Compound  Symmetry  Theory  Result
monoclinic La$_3$Y$_2$TaN$_6$  C2/m  r2SCAN  Drude plasma frequency 4.05 eV; v$_F$,rms 6.50 ×10⁵ m/s; resistivity–mean free path product (ρλ) 19.9 ×10⁻¹⁶ Ω m²; lowest free-carrier plasma energy 3.94 eV; highest plasma frequency ω$_p$ in any direction 4.17 eV; electrical resistivity times electron mean free path (ρ·λ) for transport along the best axis 19.1 ×10⁻¹⁶ Ω m²
orthorhombic La$_3$InTe$_2$  Immm  r2SCAN+rVV10  bulk modulus B 54 GPa
monoclinic NiAuZn  Cm  r2SCAN  atomic volume 13.8 Å^3/atom
monoclinic Ti$_5$VC$_6$  C2/m  r2SCAN  stiffness coefficient c$_{11}$ 542 GPa; stiffness coefficient c$_{12}$ 138 GPa; stiffness coefficient c$_{13}$ 139 GPa; stiffness coefficient c$_{22}$ 543 GPa; stiffness coefficient c$_{23}$ 140 GPa; stiffness coefficient c$_{33}$ 540 GPa
monoclinic PS$_2$  C2  r2SCAN+rVV10  shortest S–S distance 2.07 Å; P–S nearest-neighbor distance 2.13 Å
BaRhPF  P4/nmm  r2SCAN  Rh–P nearest-neighbor distance 2.36 Å; Ba–F nearest-neighbor distance 2.61 Å
MgPtGa  P-62m  r2SCAN  atomic volume 16.8 Å^3/atom
orthorhombic ScWMo  Imma  r2SCAN  color coordinate L* 85; CIE a* -3; b* value 3; C* (CIELAB color) 4